First-principles data

At the DFT-r2SCAN level, GaSrGeH (P3m1) shows a ρ of 5.00 g/cc, a decomposition energy (negative if stable) of -51 meV/atom and a crystal binding energy relative to isolated atoms of 3.30 eV per atom.
Measurements on Th2CrN3 (Immm) find a density of 10.623 g/cm³ (U2CrN3 type, X-ray density). According to DFT-r2SCAN, Th2CrN3 (Immm) has a ρ of 10.55 g/cc, a decomposition energy (negative if stable) of -83 meV/atom, a crystal binding energy relative to isolated atoms of 6.57 eV per atom and an electronic DOS g(EF) of 0.12 per eV per atom.
According to r2SCAN+rVV10, InZn2AgTe4 (I-42m) has a ρ of 5.85 g/cc, a decomposition energy (negative if stable) of 10 meV/atom and a crystal binding energy relative to isolated atoms of 2.82 eV per atom.
According to DFT-PBE, Mg2TeS (Cmmm) has a ρ of 2.93 g/cc, a decomposition energy (negative if stable) of 52 meV/atom and a crystal binding energy relative to isolated atoms of 3.23 eV per atom.
According to DFT-PBE, ZrS2Cl2 (C2/m) has a ρ of 2.64 g/cc, a decomposition energy (negative if stable) of -1 meV/atom and a crystal binding energy relative to isolated atoms of 4.46 eV per atom.
At the DFT-PBE level, K4OBr2 (I4/mmm) shows a ρ of 2.41 g/cc, a decomposition energy (negative if stable) of -4 meV/atom and a crystal binding energy relative to isolated atoms of 2.80 eV per atom.
At the r2SCAN+U level, CaNiTe2O6 (P-1) shows a ρ of 4.73 g/cc and a decomposition energy (negative if stable) of 67 meV/atom.
At the r2SCAN+U level, NiCuF5 (C2/c) shows a ρ of 4.52 g/cc and a decomposition energy (negative if stable) of 62 meV/atom.
At the r2SCAN+U level, FeGaCl6 (P2/c) shows a ρ of 2.30 g/cc and a decomposition energy (negative if stable) of 13 meV/atom.
At the DFT-PBE level, Pd5Ca (P6/mmm) shows a ρ of 8.60 g/cc, a decomposition energy (negative if stable) of 4 meV/atom, a crystal binding energy relative to isolated atoms of 3.78 eV per atom and an electronic DOS g(EF) of 0.96 per eV per atom.
At the DFT-r2SCAN level, Cu3Er3Sb4 (I-43d) shows a ρ of 9.15 g/cc and a decomposition energy (negative if stable) of 3 meV/atom.
According to DFT-r2SCAN, CaMo2O4 (I-4m2) has a ρ of 6.02 g/cc, a decomposition energy (negative if stable) of 172 meV/atom and a crystal binding energy relative to isolated atoms of 5.73 eV per atom.
According to DFT-r2SCAN, Co2LuSi2 (I4/mmm) has a ρ of 8.34 g/cc, a decomposition energy (negative if stable) of -90 meV/atom, a crystal binding energy relative to isolated atoms of 5.37 eV per atom and an electronic DOS g(EF) of 0.39 per eV per atom.
Measurements on FeO2H (Cmcm) find a density of 4.09 g/cm³ (γ, lepidocrocite). At the r2SCAN+U level, lepidocrocite (FeO2H) (Cmcm) shows a ρ of 4.19 g/cc and a decomposition energy (negative if stable) of 60 meV/atom.
At the DFT-PBE level, Ga2Ru2PrB (P4/mmm) shows a ρ of 8.27 g/cc, a decomposition energy (negative if stable) of -92 meV/atom and an electronic DOS g(EF) of 0.33 per eV per atom.
At the DFT-r2SCAN level, CuNa2P (Cmcm) shows a ρ of 3.01 g/cc, a decomposition energy (negative if stable) of -41 meV/atom and a crystal binding energy relative to isolated atoms of 2.83 eV per atom.
At the DFT-PBE level, ScPtAs (Pnma) shows a ρ of 10.05 g/cc, a crystal binding energy relative to isolated atoms of 5.29 eV per atom and an electronic DOS g(EF) of 0.05 per eV per atom.
Experimentally, AgYTe2 (P3m1) has a density of 6.6 g/cm³ (trigonal, CuScS2 type, X-ray). At the optB86b-vdW level, AgYTe2 (P3m1) shows a ρ of 5.98 g/cc.
In experiments on CsEuGeS4 (orthorhombic), the density is 4.173 g/cm³ (single crystal, X-ray density). At the r2SCAN+rVV10 level, CsEuGeS4 (P21) shows a ρ of 4.10 g/cc, a decomposition energy (negative if stable) of 10 meV/atom, a crystal binding energy relative to isolated atoms of 4.14 eV per atom and an electronic DOS g(EF) of 0.22 per eV per atom.
At the r2SCAN+rVV10 level, TlTe2 (P-3m1) shows a ρ of 8.15 g/cc, a decomposition energy (negative if stable) of 174 meV/atom, a crystal binding energy relative to isolated atoms of 2.47 eV per atom and an electronic DOS g(EF) of 0.59 per eV per atom.
Experimentally, CsNO2 (cubic, Pm-3m) has a density of 3.5 g/cm³. According to r2SCAN+rVV10, CsNO2 (Cmcm) has a ρ of 3.79 g/cc, a decomposition energy (negative if stable) of 12 meV/atom and a crystal binding energy relative to isolated atoms of 3.86 eV per atom.
Measurements on ZrTiO4 (orthorhombic, Pbcn) find a density of 5.15 g/cm³ (theoretical density from unit cell). At the r2SCAN+rVV10 level, ZrTiO4 (P2/c) shows a ρ of 5.34 g/cc, a decomposition energy (negative if stable) of -4 meV/atom and a crystal binding energy relative to isolated atoms of 7.31 eV per atom.
According to DFT-PBE, Pd4Ti2Ge3 (Amm2) has a ρ of 8.60 g/cc, a decomposition energy (negative if stable) of 86 meV/atom, a crystal binding energy relative to isolated atoms of 4.63 eV per atom and an electronic DOS g(EF) of 0.97 per eV per atom.
According to DFT-r2SCAN, InZrRh2 (Fm-3m) (non-spin-polarized) has a ρ of 10.10 g/cc, a crystal binding energy relative to isolated atoms of 5.57 eV per atom and an electronic DOS g(EF) of 0.98 per eV per atom.